Simulation summary

## Mo2Nb (P-3m1, no. 164), under biaxial strain of +2.4% in the (0001) plane
WC results
remark: doubtful
mean Fermi speed: 7.220 10⁵ m/s

## N2NbTi (P4/mmm, no. 123), fixed ZrNbN2 cell
PBEsol results
remark: doubtful
mean Fermi speed: 6.757 10⁵ m/s

## CoNiW2 (P4/mmm, no. 123)
LAK results
remark: not the ground state; doubtful
mean Fermi speed: 3.647 10⁵ m/s

## L12 Pt3Zn (Pm-3m), +2% uniaxial strain along [001]
AM05 results
remark: doubtful
mean Fermi speed: 4.064 10⁵ m/s

## HfN2Zr (P-6m2, no. 187)
PBEsol results
remark: doubtful
mean Fermi speed: 4.800 10⁵ m/s

## AgInTe2 (R3m, no. 160)
PBE results
remark: doubtful
mean Fermi speed: 3.269 10⁵ m/s

## SnPb3 (Fm-3m)
LAK results
remark: doubtful
mean Fermi speed: 10.84 10⁵ m/s

## CoFe2Pt (Cmmm, no. 65), fixed Fe2CoNi cell
PBEsol results
mean Fermi speed: 2.884 10⁵ m/s
maximum spin magnetic moment on a single atom: 2.357 Bohr magnetons

## Ag2AuSn (P3m1, no. 156), under biaxial strain of +0.5% in the (0001) plane
PBEsol results
mean Fermi speed: 10.79 10⁵ m/s
total energy per atom referenced to zero strain: 0.251 meV atom⁻¹
half-trace of the in-plane stress tensor (compression negative): 0.383 GPa

## La3Sc (Imm2), +2.4% uniaxial strain along [010]
BLYP results
mean Fermi speed: 1.849 10⁵ m/s
total energy per atom referenced to zero strain: 2.509 meV atom⁻¹
σ_uniaxial (tensile > 0): 1.047 GPa

## C2MoSi (P3m1, no. 156)
r2SCAN results
mean Fermi speed: 4.104 10⁵ m/s

## ZrBr (R-3m), +0.8% biaxial strain in the (0001) plane
vdW-DF-cx results
mean Fermi speed: 1.752 10⁵ m/s
total energy per atom referenced to zero strain: 1.401 meV atom⁻¹
half-trace of the in-plane stress tensor (compression negative): 1.179 GPa

## InSb (C2/m, no. 12)
SCAN results
remark: doubtful
mean Fermi speed: 12.25 10⁵ m/s

## rock-salt AgF (Fm-3m), -1.2% uniaxial strain along [001]
TPSS results
mean Fermi speed: 2.200 10⁵ m/s

## Ag2Cd (I4/mmm)
PBEsol results
remark: doubtful
mean Fermi speed: 14.00 10⁵ m/s

## AlCu (P4/mmm, no. 123)
PBEsol results
remark: doubtful
mean Fermi speed: 8.609 10⁵ m/s